First-principles data

r²SCAN+rVV10 shifted to the HSE06 gap predicts that tetragonal Cs3PaSe8 (space group I-42m, #121) has a calculated excess of the optical onset over the energy gap of 0.04 eV, a direct absorption onset at α = 10 μm⁻¹ of 2.47 eV, a linear absorption coefficient (direct transitions, 589 nm) of 0.00 per μm and a photovoltaic efficiency limit of a 0.5 μm film from direct optical transitions of 15.1 %.